Simulation summary

With r²SCAN, we obtain for the (231) surface of Ti4NbNi4P4 (I4/m) a meta-GGA (r2SCAN) adsorption energy for *O of -2.87 eV, a meta-GGA (r2SCAN) adsorption energy for *C of 1.11 eV and an E<sub>ads</sub>(C) − E<sub>ads</sub>(O) (r2SCAN) of 3.99 eV.
Calculations on 6H-perovskite ZnBa<sub>3</sub>Sb<sub>2</sub>O<sub>9</sub> with DD-r²SCANH with spin-orbit coupling yield a calculated E<sub>g</sub> of 5.37 eV.